{"formula": "SrMoO3", "sg": "Imma", "case": "+6.75% shear strain between [100] and [001]", "xc": "rev-vdW-DF2", "density of states within about 0.2 eV of the Fermi level [states/eV per atom]": 0.414}
{"formula": "HfSi₄Ti₂W", "sg": "Pmm2", "xc": "HSE", "density of states within about 0.2 eV of the Fermi level [states/eV per atom]": 0.350, "shear modulus (Hill average) [GPa]": 80.72, "Young's modulus (Hill average) [GPa]": 207.8, "Poisson's ratio (Hill average)": 0.287, "longitudinal speed of sound in a polycrystal [km/s]": 5.924, "transverse speed of sound in a polycrystal [km/s]": 3.238}
{"formula": "HfPTi", "sg": "P6̄2m", "case": "+1% strain along [112̄0], no Poisson relaxation", "xc": "rMS-RPBEl", "density of states within about 0.2 eV of the Fermi level [states/eV per atom]": 0.888, "energy relative to the unstrained cell [meV/atom]": 1.425, "uniaxial stress, positive in tension [GPa]": 2.836}
{"formula": "Cr₃Ni₂Y", "sg": "P6/mmm", "xc": "v2-sregTM", "density of states within about 0.2 eV of the Fermi level [states/eV per atom]": 1.421}
{"formula": "Co7Au", "sg": "Fm-3m", "case": "on the lattice of Co7Cu", "xc": "revTPSS", "density of states within about 0.2 eV of the Fermi level [states/eV per atom]": 1.121, "spin polarisation near the Fermi level [%]": -77.92, "largest spin moment on one atom [μB]": 1.656}
{"formula": "AlGa₂Ni₄Y", "sg": "R3̄m", "xc": "PBEsol+SOC", "density of states within about 0.2 eV of the Fermi level [states/eV per atom]": 0.492}
{"formula": "calcium peroxide", "sg": "Fm3̄m", "xc": "HSE", "remark": "doubtful: a missing or small moment may come from starting with too little spin, or none", "density of states within about 0.2 eV of the Fermi level [states/eV per atom]": 1.660, "mean Fermi velocity [10⁵ m/s]": 2.725}
{"formula": "FeO₆RuSr₂", "sg": "C2/m", "xc": "BEEF-vdW", "density of states within about 0.2 eV of the Fermi level [states/eV per atom]": 0.534, "spin polarisation near the Fermi level [%]": 56.69}